{"formula": "orthorhombic SnAg₂Te₃", "sg": "Fdd2", "case": "Bi_Te (site 1 of 3), 1 out of 12", "xc": "r2SCAN+D3(BJ)", "theoretical E_LUMO − E_HOMO [eV]": 0.000}
{"formula": "monoclinic ordered Sn₀.₁₈₇₅Ge₀.₁₈₇₅Si₀.₆₂₅", "sg": "Cm", "case": "Snᵢ⁰, 32-atom simulation cell", "xc": "PBEsol", "theoretical E_LUMO − E_HOMO [eV]": 0.000}
{"formula": "tetragonal ZrBaO₃", "sg": "I4/mcm", "case": "Si_O (4-fold site), 1 out of 24", "xc": "revM11", "theoretical E_LUMO − E_HOMO [eV]": 6.820, "net μ_spin per cell [μB]": 2, "maximum atom-resolved spin moment [μB]": 0.531}
{"formula": "tetragonal Sn₂HgMgAs₄", "sg": "I4̄", "xc": "PBEsol+D3(BJ)", "theoretical E_LUMO − E_HOMO [eV]": 0.035}
{"formula": "triclinic TiHf₃Sr₄O₁₂", "sg": "P1̄", "case": "As_O (site 5 of 6), 1 out of 24", "xc": "HSE06", "theoretical E_LUMO − E_HOMO [eV]": 1.774, "net μ_spin per cell [μB]": 1, "maximum atom-resolved spin moment [μB]": 0.443}
{"formula": "SnPt3S4Se4", "sg": "P3m1", "xc": "sX-LDA", "theoretical E_LUMO − E_HOMO [eV]": 0.098}
{"formula": "cubic AlCoMn₂", "sg": "F4̄3m", "case": "W_Co, 12.5% W doping", "xc": "HSE06", "remark": "doubtful: the moment doesn't fit the electron count, so bands are partly filled on this k-mesh", "theoretical E_LUMO − E_HOMO [eV]": 0.000, "net μ_spin per cell [μB]": 61.75, "maximum atom-resolved spin moment [μB]": 3.772}
{"formula": "orthorhombic ZrBr₂Cl", "sg": "Amm2", "case": "V_Cl⁰, 32-atom simulation cell", "xc": "r2SCAN+D3(BJ)", "theoretical E_LUMO − E_HOMO [eV]": 0.000}
{"formula": "trigonal In₆N₄PAs", "sg": "P3m1", "case": "C_N (site 3 of 4), 1 out of 12", "xc": "mBEEF", "theoretical E_LUMO − E_HOMO [eV]": 0.000}
{"formula": "triclinic SnAg₂SrS₃Se", "sg": "P1", "case": "vanadium replacing Sn, 1 out of 4", "xc": "PBE0-1/3", "theoretical E_LUMO − E_HOMO [eV]": 2.035, "net μ_spin per cell [μB]": 1, "maximum atom-resolved spin moment [μB]": 1.033}
{"formula": "trigonal In₂NP", "sg": "P3m1", "case": "V_P⁰ (site 1 of 2), 32-atom simulation cell", "xc": "LDA", "theoretical E_LUMO − E_HOMO [eV]": 0.000}
{"formula": "TaNbO5", "sg": "C2", "case": "N substituting for O (site 2 of 6), 5% N", "xc": "SCAN0", "theoretical E_LUMO − E_HOMO [eV]": 2.934, "net μ_spin per cell [μB]": 1, "maximum atom-resolved spin moment [μB]": 0.585}
{"formula": "tetragonal PdCa₃Ba", "sg": "I4mm", "case": "Au_Pd, 1 out of 5", "xc": "HSE06", "theoretical E_LUMO − E_HOMO [eV]": 0.000}
{"formula": "Ag2ZnSnS2Te2", "sg": "Fmm2", "case": "Pb substituting for Sn, 1 in 4", "xc": "HSE06", "theoretical E_LUMO − E_HOMO [eV]": 0.000}
{"formula": "wurtzite-stannite ZnCu₂SiSe₄", "case": "Pb_Si, 1 out of 4", "xc": "HSE06", "theoretical E_LUMO − E_HOMO [eV]": 0.776}
{"formula": "orthorhombic FeNa₂Se₂", "sg": "Ibam", "case": "V_Na⁰, 30-atom simulation cell", "xc": "PBEsol", "remark": "not the ground state", "theoretical E_LUMO − E_HOMO [eV]": 0.000}
{"formula": "trigonal ZnPbS₂", "sg": "P3m1", "xc": "PBEsol+D3", "theoretical E_LUMO − E_HOMO [eV]": 0.183}
{"formula": "rhombohedral Mn₂La₃Sb₃O₁₄", "sg": "R3̄m", "case": "Ga_Mn (8-fold site), 1 out of 4", "xc": "HSE06", "theoretical E_LUMO − E_HOMO [eV]": 0.499, "net μ_spin per cell [μB]": 16, "maximum atom-resolved spin moment [μB]": 4.449}
{"formula": "orthorhombic VMgO₃", "sg": "Cmcm", "xc": "HSE06", "theoretical E_LUMO − E_HOMO [eV]": 4.044, "maximum atom-resolved spin moment [μB]": 0.784}
{"formula": "brownmillerite Al₂Ca₂O₅", "case": "Cu_Ca, 1 out of 8", "xc": "LDA", "theoretical E_LUMO − E_HOMO [eV]": 0.878}
{"formula": "gamma-InSe", "sg": "R3m", "case": "Au_In (site 2 of 2), 1 out of 14", "xc": "HSE06", "theoretical E_LUMO − E_HOMO [eV]": 0.493}
{"formula": "monoclinic ordered In₀.₇₅Al₀.₂₅Sb", "sg": "C2", "case": "V_Sb⁰ (next to 1 Al and 3 In), 48-atom simulation cell", "xc": "HSE06", "theoretical E_LUMO − E_HOMO [eV]": 0.000}
{"formula": "SnW2MoS8", "sg": "P-6m2", "case": "Cl substituting for S (site 2 of 4), 1 in 24", "xc": "GFN1-xTB (tight binding)", "theoretical E_LUMO − E_HOMO [eV]": 0.000}
{"formula": "stannite-type SnCdCu₂Se₄", "xc": "PBE0", "theoretical E_LUMO − E_HOMO [eV]": 1.308}
{"formula": "monoclinic BiTeO₄", "sg": "C2", "case": "Sn_Bi (site 3 of 3), 1 out of 4", "xc": "HSE03", "theoretical E_LUMO − E_HOMO [eV]": 1.040, "net μ_spin per cell [μB]": 1, "maximum atom-resolved spin moment [μB]": 0.263}
{"formula": "hexagonal Ga₂S₃", "case": "Co_Ga (site 1 of 2), 1 out of 12", "xc": "PBEsol0", "theoretical E_LUMO − E_HOMO [eV]": 1.942, "net μ_spin per cell [μB]": 4, "maximum atom-resolved spin moment [μB]": 2.589}
{"formula": "trigonal Al₅InAs₂Sb₄", "sg": "P3m1", "case": "Si_Al (site 3 of 5), 1 out of 20", "xc": "r2SCAN+D3(BJ)", "remark": "doubtful: the moment doesn't fit the electron count, so bands are partly filled on this k-mesh", "theoretical E_LUMO − E_HOMO [eV]": 0.000}
{"formula": "tetragonal GaAgTe₂", "sg": "I4̄2d", "case": "Co_Ga, 1 out of 8", "xc": "SOGGA11", "theoretical E_LUMO − E_HOMO [eV]": 0.000}
{"formula": "monoclinic SnPb₆Se₇", "sg": "C2/m", "case": "Pb_Se⁰ (site 2 of 4), 42-atom simulation cell", "xc": "vdW-DF-C09", "theoretical E_LUMO − E_HOMO [eV]": 0.000}
{"formula": "monoclinic Ga₃In₅As₃Sb₅", "sg": "Cm", "case": "S_As (site 1 of 3), 1 out of 6", "xc": "HSE06", "theoretical E_LUMO − E_HOMO [eV]": 0.000}
{"formula": "trigonal CrLaP₂O₈", "sg": "P3̄", "case": "V_P⁰, 36-atom simulation cell", "xc": "PBE0", "theoretical E_LUMO − E_HOMO [eV]": 1.441, "net μ_spin per cell [μB]": 4, "maximum atom-resolved spin moment [μB]": 1.391}
{"formula": "trigonal AlIn₂AsSb₂", "sg": "P3m1", "case": "Si_Al (next to 4 Sb), 25% Si doping", "xc": "PBE0", "remark": "doubtful: the moment doesn't fit the electron count, so bands are partly filled on this k-mesh", "theoretical E_LUMO − E_HOMO [eV]": 0.000, "net μ_spin per cell [μB]": 0.778, "maximum atom-resolved spin moment [μB]": 0.155}